Simulation summary

a (110) superlattice of perovskite BaTiO3 and BaSnO3, 3 and 1 cation planes in turn, stress-free; r2SCAN+rVV10 (remark: not checked against measurements); E − 0.75 E(perovskite BaTiO3) − 0.25 E(perovskite BaSnO3) 0.6 meV per formula unit